First-principles data

Ni(dmap)2 adsorbed on Ni-terminated δ-Ni2Si(100) (axes b < a < c) precovered with 5.1 I per nm², 1.57 nm² cell, dmap: 1-dimethylamino-2-propoxide | optB88-vdW//rev-vdW-DF2 (remark: the same calculation in rev-vdW-DF2 missed its lab check on clean surfaces) | ΔE_ads (negative for stable adsorption): -1.43 eV
trimethylsilylated α-cristobalite SiO₂(101) (2.4 OSiMe3/nm², 2.4 OH/nm²), F atom (in CHF2; bonded to C; one of 2 alike) of reacted CF2 (turned into CHF2 (with H from the slab, on C)), 0.61 nm⁻² coverage | PBEsol ΔSCF on r2SCAN+rVV10 geometries (remark: not checked against measurements; one of several forms of this termination; other products may be lower) | ΔE_B(F 1s) relative to C-bonded F in CF₂ gas: -3.39 eV
NH₂/NH-terminated a-Si₃N₄ (4.3 NH₂ nm⁻², 4.3 NH nm⁻²), O atom (bonded to C and Hf, and to Si of the surface) of intact adsorbed Hf(OMe)4, 0.86 nm⁻² coverage | HSE06 ΔSCF on r2SCAN+rVV10 geometries (remark: not checked against measurements; one small patch, and a learned potential made the glass; the surface is metastable, as it has a lower form) | binding-energy shift ΔE_b of the O 1s photoemission peak, with O attached to C and Hf in gaseous hafnium(IV) methoxide as the reference: -0.83 eV
SiPh(OMe)3 adsorbed on hydroxylated monoclinic HfO2(-111), with 2.3 terminal OH and 2.3 bridging OH per nm², adsorbed without dissociation, 0.76/nm² | r2SCAN+rVV10 (remark: not checked against measurements) | binding energy to the surface (negative if bound): -2.31 eV
cubic elemental silicon (Si) in No. 227, cleavage fracture on (311) planes, cleaved between atomic layers spaced 0.41 Å apart | r2SCAN | areal density of broken bonds: 12.2 per nm² | elastic stiffness C′_33 (x′_3 along the plane normal): 187 GPa
short-circuited Ru(0001)/Hf₀.₅Zr₀.₅O₂(111)/Ru(0001) capacitor with a polar Pca2_1 film, 6 cation planes thick, ordered alloy, hcp Ru strained to fit the film, abrupt single-domain model, polarization counted from cubic fluorite, with W in place of all the outermost cations and 1 O added for each outermost cation at its top interface, at the bottom electrode | TASK on r2SCAN+rVV10 geometries (remark: the same calculation in r2SCAN+rVV10 missed its lab check; includes any change in the interface's bonding) | Δφ_Bn on switching P from pointing toward the electrode to pointing away from it: -0.23 eV
amorphous multicomponent oxide with In, Ga and Zn cations in a mole ratio of 3:1:1, O atom (bonded to 3 In and 1 Ga; 3.56 Å from the defect) at interstitial H (charge -1; as H on metal; nearest metals In at 1.8 Å, Ga at 1.8 Å, In at 3.1 Å, Ga at 3.1 Å and In at 3.4 Å) | r2SCAN (remark: such values missed their lab check; a learned potential made the glass; usually not the lowest form at this charge) | ¹⁷O QCC (C_Q): 2.81 MHz | quadrupole asymmetry parameter η: 0.30
m-zirconium(IV) oxide, C in an interstitial position, charge +3, spin 1/2, about C1 symmetry, nucleus: Zr with 7 O at 2.02 to 2.37 Å, 4.56 Å from the atom with the most spin | DD-PBE0 on HSE06 geometries (remark: this charge is never the stable one) | C_Q(⁹¹Zr): -38.8 MHz | spin density integrated over the atom's Voronoi cell: 0.006 electrons
the aqueous oxidation of the Ga-As bond of Ga(OH)2(H2O)-AsH2 (a cluster model of GaAs) by H2O2, 1 further explicit water, etchant at 1 mol/L, multistep oxidation | PBE0-D3(BJ)/SMD//B3LYP-D4 (remark: this method missed its lab check; B3LYP-D4 and ωB97M-V disagree, so the saddle may be misplaced; the metal has fewer neighbors than in many solids, so may react far more easily than its film; the metal may hold too few waters; ωB97M-V's barriers on metals are below measured ones) | Gibbs free energy of activation ΔG‡ at 25 °C for the greatest climb from the reactants or any previously reached minimum: 90.4 kJ/mol | log10(k_Eyring/s⁻¹) per bond at 25 °C with 1 mol/L etchant: -3.0
amorphous InGaZnO₄, Zn atom (bonded to 4 O; 2.90 Å from the defect) at an O vacancy (charge +2; the missing O was bonded to 1 In and 2 Ga; nearest metals Ga at 1.9 Å, Ga at 2.2 Å, In at 2.3 Å, Zn at 2.8 Å and Zn at 2.9 Å) | LAK on r2SCAN geometries (remark: such values missed their lab check; a learned potential made the glass) | ⁶⁷Zn C_Q: -18.8 MHz
Mo(CH2CHCH2)Cp(CO)2 adsorbed on Mo(110) precovered with 11.4 H per nm², 1.75 nm² cell | rev-vdW-DF2 (remark: an adsorbed state may be short-lived) | maximum C-O bond length within the adsorbate: 1.36 angstrom
amorphous AlOF, ligand transfer F* + Sn(acac)2 → acac* + SnF(acac), which hands acac to a top Al atom (originally bonded to 4 F and 2 O), 1.39 nm² surface cell | HSE06-D3(BJ)//r2SCAN+rVV10 (remark: not checked against measurements; one site of one small amorphous model; the product has a lower form; the starting site has a lower form) | reaction energy ΔE = E(separated products) − E(separated reactants): 1.14 eV | energy of the desorbed gaseous product relative to its adsorbed state: 0.89 eV